Within PBEsol+D3(BJ), monoclinic C6H2F4 in P2_1/c, No. 14 is found to have a theoretical band gap Eg of 3.72 eV.
tetragonal Ca2Pd3AgGa4 in P-4m2, No. 115 was studied in DFT-PBEsol, where its density of electronic states g(E) within roughly 0.2 eV on either side of the Fermi level equals 0.496 states/eV per atom.
monoclinic In6N2P3As in Cm, No. 8 was studied in PET-OMat-S (machine-learned potential), where its Debye temperature derived from elastic moduli equals 283.1 K.
Within OFR2, tetragonal YHf2N3 in I4/mmm, No. 139 is found to have a volume per atom of 12.2 Å³ per atom.
B2 RuAl ((110) plane strained biaxially by -1.6%) was studied in LAK, where its density of electronic states g(E) within roughly 0.2 eV on either side of the Fermi level equals 0.737 states/eV per atom, its Fermi velocity averaged over the Fermi surface equals 5.889 10⁵ m/s, its E(ε) − E(0) equals 9.064 meV per atom and its mean in-plane stress (negative in compression) equals -6.984 GPa.
Within PBE0-1/3, Ga3Al5PAs7 in Pm is found to have a theoretical band gap Eg of 3.12 eV.
Within r²SCAN-L, monoclinic Sc4SnBiTe2 in P2/m, No. 10 (remark: doubtful: it includes the strain energy of another functional's geometry) is found to have a heat of formation of -0.98 eV/atom.
trigonal ScAgSe2 in P-3m1, No. 164 ((10-10) plane strained biaxially by +2.25%) was studied in DFT-PBEsol (remark: doubtful: the gap is so narrow that the bands may be inverted), where its mh* (harmonic average over directions) equals 0.238 m_e.